We ran HSE06@PBE on the (001) facet of AlLiO$_2$ (P4$_1$2$_1$2) (film thickness 9.4 Å) and found that its electron affinity (EA) is 2.14 eV. We ran r2SCAN+D3(BJ) on Al$_2$InN$_3$ (Cmc2$_1$) and found that its static dielectric constant ε$_0$ is 9.6. When the neutral Ga self-interstitial (Ga$_\text{i}$) in Al$_4$GaInN$_6$ (Cm) (24 atoms/cell) is calculated with r²SCAN, the total magnetic moment per cell is 1 μ_B and the largest atomic spin magnetic moment is 0.152 μ_B. When GeSi$_2$ (Cm) is calculated with HSE06@PBE, the calculated largest energy gap near the Fermi level is 0.943 eV and the calculated energy gap between occupied and unoccupied states is 0.943 eV. When a neutral O vacancy (V$_\text{O}$) (site 3 of 4) in tohdite (Al$_5$HO$_8$) (supercell size: 28 atoms, reference: pure elements) is calculated with PBEsol (remark: doubtful: it includes the strain energy of another functional's geometry), the ΔE$_f$ is 6.77 eV. When a La substitutional on Sr (La$_\text{Sr}$) in Pd$_5$Sr (P6/mmm) (dopant: La, 25%) is calculated with r²SCAN, the unit-cell parameter a is 5.401 Å, the unit-cell parameter c is 4.417 Å, the mean dopant–neighbour distance over the 18 closest atoms is 3.344 Å and the atomic volume change ΔΩ/Ω$_0$ is -0.211 %. We ran PBEsol on PbBiFeTiO6 (Imm2) and found that its net magnetization is 0.50 μB/atom. We ran PBEsol on ordered Ga$_{0.5}$Al$_{0.5}$N (P3m1) and found that its E$_{form}$ is -1.07 eV/atom. When an Al substitutional on Ge (Al$_\text{Ge}$) in GeIn$_2$O$_7$Si (Cm) (1 out of 4) is calculated with LDA, the total magnetic moment per cell is 1 μ_B and the largest atomic spin magnetic moment is 0.412 μ_B. When MoS$_2$Se$_2$W (P-6m2) is calculated with PBE+D3(BJ), the unit-cell parameter a is 3.214 Å and the unit-cell parameter c is 12.42 Å. We ran PBE on a 2D form of ClHf$_2$PSSe (remark: doubtful: it includes the strain energy of another functional's geometry) and found that its mixing energy relative to isostructural Hf$_2$PS$_2$Cl and Hf$_2$PSe$_2$Cl sheets is -1.156 meV/atom. We ran PBE on the (11-20) facet of AgAu (R-3m) (film thickness 8.8 Å) and found that its surface energy is 0.88 J m-2. We ran MS2 on a 2D form of Al$_4$S$_2$SeTe (remark: doubtful) and found that its ionisation energy is 5.67 eV. When the (100) facet of ordered Mg$_{0.5}$Zn$_{0.5}$O (Pmn2$_1$) (film thickness 9.9 Å) is calculated with LDA, the calculated E$_{gap}$ is 2.02 eV. In experiments on Mg0.5Zn0.5O (alloy), the band gap is 4.5 eV (film). When the (010) facet of Al$_3$CoCuNi (Amm2) (film thickness 6.1 Å) is calculated with r²SCAN, the surface energy is 1.65 J m-2. We ran PBEsol on cotunnite-type O$_2$Zr (Pnma) and found that its m$_e$* is 1.04 m0. When the (110) facet of Si (H-capped slab of thickness 5.8 Å) is calculated with rev-vdW-DF2, the calculated lowest direct band-gap energy E$_{dir}$ is 1.634 eV. In experiments on bulk Si (Fd-3m), the smallest direct gap is 3.4 eV (300 K). When a slab model of the (10-10) surface of OZn (about 8 Å thick, with sulfur in place of the outermost oxygen) is calculated with PBEsol, the mean nearest-neighbour (NN) spacing is 2.000 Å, the z$_{max}$ − z$_{min}$ of the atomic positions is 7.943 Å and the nearest-neighbor distance between a substituted site and the rest of the film is 2.191 Å. We ran PBE on As$_2$Ga$_3$Sb (Imm2) and found that its unit-cell parameter a is 4.182 Å, its cell length b is 12.55 Å, its unit-cell parameter c is 5.919 Å, its density is 5.138 g cm⁻³, its mean nearest-neighbour (NN) spacing is 2.527 Å and its average distance from Ga to its 4 nearest neighbors is 2.564 Å. When the (110) surface of TaRu2Al (P4/mmm) (8.8 Å film) is calculated with PBEsol, the density of electronic states g(E) within roughly 0.2 eV on either side of the Fermi level is 0.598 states/eV per atom. When a (010) film of CoPtSi2 (about 12 Å thick (on the ordered crystal's own axes)) is calculated with PBEsol, the unit-cell parameter a is 3.361 Å, the cell length b is 5.272 Å, the mean nearest-neighbour (NN) spacing is 2.278 Å and the z$_{max}$ − z$_{min}$ of the atomic positions is 10.51 Å. We ran PET-OMat-S (machine-learned potential) on Al$_2$GaN$_4$Sc (Pmm2) and found that its Voigt–Reuss–Hill shear modulus is 156.1 GPa and its E$_{VRH}$ is 377.5 GPa. When Sb substituting for Nb in TaNbN (P3m1) (1 in 9) is calculated with PBEsol, the unit-cell parameter a is 3.068 Å, the unit-cell parameter c is 4.958 Å, the mean dopant–neighbour distance over the 3 closest atoms is 2.555 Å and the atomic volume change ΔΩ/Ω$_0$ is 1.168 %. When the (11-20) facet of Al$_6$NiPt$_3$ (P3m1) (film thickness 4.2 Å) is calculated with PET-OMat-S (machine-learned potential), the surface energy is 1.38 J m-2. We ran PBE on a sheet of WSnS3Se and found that its unit-cell parameter a is 3.419 Å, its cell length b is 6.492 Å, its mean nearest-neighbour (NN) spacing is 2.468 Å, its z$_{max}$ − z$_{min}$ of the atomic positions is 3.151 Å and its average distance from Sn to its 6 nearest neighbors is 2.744 Å. When a Ga substitutional on Si (Ga$_\text{Si}$) (site 1 of 8) in C$_7$GeSi$_8$ (Pm) (1 out of 16) is calculated with PBE, the substitution energy E$_{sub}$ is -0.23 eV. When the (100) facet of HfSiV (P4/nmm) (film thickness 7.2 Å) is calculated with LDA, the density of electronic states g(E) within roughly 0.2 eV on either side of the Fermi level is 0.936 states/eV per atom. When the (110) facet of coloradoite (HgTe) (film thickness 6.9 Å) is calculated with PBEsol, the electron affinity (EA) is 4.14 eV. In experiments on HgTe (F-43m), the electron affinity is 5.5 eV. We ran r2SCAN+D3(BJ) on Mo$_2$S$_3$Se$_3$W (Cm) and found that its unit-cell parameter a is 12.88 Å, its cell length b is 3.240 Å, its unit-cell parameter c is 9.834 Å, its density is 6.780 g cm⁻³, its mean nearest-neighbour (NN) spacing is 2.437 Å and its lattice parameter β (conventional cell) is 122.2 degrees. We ran LDA on a neutral Al vacancy in alpha-AlF3 (R-3c) (32-atom cell, F-rich) (remark: doubtful: it includes the strain energy of another functional's geometry) and found that its ΔE$_f$ is 3.57 eV. We ran PBEsol on rutile-type F$_2$Mn (remark: not the ground state) and found that its unit-cell parameter a is 4.863 Å, its unit-cell parameter c is 3.293 Å, its density is 3.962 g cm⁻³, its mean nearest-neighbour (NN) spacing is 2.099 Å and its shortest interatomic distance is 2.099 Å. In experiments on it, a = 4.87, c = 3.31 Å (tetragonal) and the density is 3.98 g/cm³ (given as specific gravity). When MoP (P3m1) ((0001) biaxial strain, ε$_∥$ = -0.8%) is calculated with PBEsol, the density of electronic states g(E) within roughly 0.4 eV on either side of the Fermi level is 0.385 states/eV per atom.